Calculated properties

amorphous InGaZnO4 quenched at 3 K/ps, Zn atom (bonded to 5 O; 3.26 Å from the defect) at interstitial H (charge -1; as a hydroxyl; nearest metals In at 2.5 Å, In at 2.5 Å, In at 2.7 Å, Zn at 2.8 Å and Zn at 2.8 Å)
functional: DFT-r2SCAN
remark: not checked against measurements; a learned potential made the glass; it may ionize in a larger cell; metals trap two of the electrons, and in HSE06 such forms are almost never as stable as charge +1; includes a lasting rearrangement of the glass; without the cell's charged background, about 0.2 eV higher per unit of positive charge; with the core hole its sign may differ
Zn 1s binding energy shift without final-state effects, relative to the Zn average in the defect-free film: -0.20 eV
change in the atom's initial-state Zn 1s binding energy on introducing the defect: -0.19 eV